Computed values

* Co2In2Ni [R3m, #160]: PET-OMat-S (machine-learned potential) elastic stiffness constant C44 25.25 GPa, Poisson's ratio from the Hill-averaged bulk and shear moduli 0.391, vL (polycrystal) 4.074 km s⁻¹, transverse wave speed cT in a polycrystalline solid 1.723 km s⁻¹, θD from elastic constants 235.9 K
* AgAl5Co2Ni2 [P2/m, #10]: PBEsol+DMFT largest persistent d-electron local moment in the paramagnet 0.242 Bohr magnetons, largest equal-time local magnetic moment of any d shell 1.333 Bohr magnetons, mass enhancement factor 1.384
* Cd2SeTe3Zn2 [P-4m2, #115]: HSE06 cell parameter a 4.405 Å, length of lattice vector c 12.53 Å, theoretical density 5.582 g/cc, ⟨dNN⟩ 2.675 Å
* Cr6FePt5 [Immm, #71]: PBEsol (remark: doubtful) theoretical density 14.61 g/cc, ⟨dNN⟩ 2.572 Å, cell parameter a 3.677 Å, b 7.527 Å, length of lattice vector c 11.03 Å, average nearest-neighbor distance at the 8-coordinate Pt site 2.608 Å
* Bi2O6W [C2/m, #12], -3% isotropic strain within the (100) plane: r2SCAN directional harmonic mean hole mass ⟨1/mh*⟩⁻¹ 1.948 m_e, mean in-plane stress (negative in compression) -8.616 GPa
* CdPbSe2 [P63mc, #186], -4.5% [11-20] uniaxial strain: r2SCAN volume 30.0 Å^3/atom
* CTe2 [P42/mnm], at 2 GPa: r2SCAN+rVV10 cell parameter a 5.503 Å, length of lattice vector c 5.917 Å, theoretical density 4.952 g/cc, ⟨dNN⟩ 1.897 Å, average first-shell bond length around the Te site 1.897 Å
* CoPb2 [Fddd]: r2SCAN DOS within ~0.4 eV of EF 0.608 states/eV per atom, spin polarisation of the electronic states near the Fermi level -36.16 %, highest spin magnetic moment among all atomic sites 1.532 Bohr magnetons
* RuRhCo6 [Pmm2], -2% biaxial strain in the (001) plane: PBEsol computed E_gap 0.00 eV
* C3H5N3O8 [Cmc21, #36], -0.5% isotropic strain within the (001) plane: revPBE0 computed lowest direct bandgap 6.448 eV
* Mo6Ru7 [R-3m, #166]: HSE06 ΔHf 0.19 eV/atom
* GaSb5Sc2Y2 [R-3m, #166]: PET-OMAD-S (machine-learned potential) (remark: without LO-TO splitting) highest optical phonon frequency at Γ 204 cm⁻¹